the aqueous cleavage of the Si-Si bond of SiHF2-SiH3 (a cluster model of silicon) by water (helped by NH3), 3 further explicit waters, etchant at 1 mol/L, associative path; ωB97M-V/SMD//B3LYP-D4 (remark: this method missed its lab check); reactant complex (RC) electronic energy relative to infinitely separated reactants -31.8 kJ/mol; electronic energy change from the isolated reactants to the first TS (silicon–oxygen bond formation and 2 hydrogen transfers) -26.1 kJ/mol; electronic energy of formation of the first intermediate (adduct) from the isolated reactants -94.4 kJ/mol; ΔEel(TS2, Si–Si cleavage) vs. separated reactants -33.3 kJ/mol; ΔEel(separated reactants → IM2, bond broken and new group on the central atom) -42.9 kJ/mol; electronic energy change from the separate reactants to transition state 3 (2 hydrogen transfers) -18.6 kJ/mol
the aqueous cleavage of the Si-Si bond of Si(SiH3)F2-SiH3 (a cluster model of silicon) by HF2⁻, 2 further explicit waters, etchant at 1 mol/L, associative path; ωB97M-V/SMD//B3LYP-D4 (remark: this method missed its lab check); reactant complex (RC) electronic energy relative to infinitely separated reactants -40.4 kJ/mol; electronic energy ΔE of the first TS (formation of the silicon-fluorine bond) with the isolated reactants as zero -44.0 kJ/mol; electronic energy of formation of the first intermediate (adduct) from the isolated reactants -60.7 kJ/mol; ΔEel(TS2, Si–Si cleavage) vs. separated reactants 1.4 kJ/mol; ΔEel(separated reactants → IM2, bond broken and new group on the central atom) -1.8 kJ/mol; electronic energy of the third transition state relative to the separated reactants (Si-O forms and 3 H transfers) 4.9 kJ/mol